First-principles data

O vacancy in amorphous In–Ga–Zn–O with a cation ratio In:Ga:Zn of 1:3:6 (154-atom supercell, sample 7) was studied in DD-PBE0 + transition-state theory with r2SCAN prefactors (remark: a learned potential made the glass; not checked against measurements; corrected for the glass's own relaxation), where its common logarithm of the defect's effective diffusion coefficient in cm² s⁻¹, 100 °C, E<sub>F</sub> = E<sub>C</sub>, trapping at charge 0 included equals -45.3.
Within r2SCAN + transition-state theory, interstitial H in amorphous In2O3 (in cells of 150 atoms) (150-atom supercell, sample 5) (remark: a learned potential made the glass; the activation energy is too high, to judge by measurements on In-Ga-Zn oxides) is found to have a log10 diffusion coefficient (cm²/s) of the defect with charge +1 at T = 100 °C of -17.0, a log10 diffusion coefficient (cm²/s) of the defect with charge +1 at T = 200 °C of -13.6, a log10 diffusion coefficient (cm²/s) of the defect with charge +1 at T = 300 °C of -11.5 and a log10 diffusion coefficient (cm²/s) of the defect with charge +1 at T = 400 °C of -10.0.
Within HSE06 + transition-state theory with r2SCAN prefactors, interstitial hydrogen in amorphous indium silicon zinc oxide (In:Si:Zn = 3:1:2) (145-atom supercell, sample 5) (remark: a learned potential made the glass; the activation energy is too high, to judge by measurements on In-Ga-Zn oxides) is found to have a common logarithm of the defect's effective diffusion coefficient in cm² s⁻¹, 100 °C, E<sub>F</sub> = E<sub>C</sub>, trapping at charge -1 included of -17.2, a common logarithm of the defect's effective diffusion coefficient in cm² s⁻¹, 200 °C, E<sub>F</sub> = E<sub>C</sub>, trapping at charge -1 included of -13.9, a common logarithm of the defect's effective diffusion coefficient in cm² s⁻¹, 300 °C, E<sub>F</sub> = E<sub>C</sub>, trapping at charge -1 included of -11.7 and a common logarithm of the defect's effective diffusion coefficient in cm² s⁻¹, 400 °C, E<sub>F</sub> = E<sub>C</sub>, trapping at charge -1 included of -10.2.
interstitial hydrogen in amorphous indium gallium zinc oxide (In:Ga:Zn = 1:3:2) (168-atom supercell, sample 1) was studied in DD-PBE0 + transition-state theory with r2SCAN prefactors (remark: a learned potential made the glass; the activation energy is too high, to judge by measurements), where its common logarithm of the defect's effective diffusion coefficient in cm² s⁻¹, 100 °C, E<sub>F</sub> = E<sub>C</sub>, trapping at charge -1 included equals -21.9 and its common logarithm of the defect's effective diffusion coefficient in cm² s⁻¹, 200 °C, E<sub>F</sub> = E<sub>C</sub>, trapping at charge -1 included equals -17.5.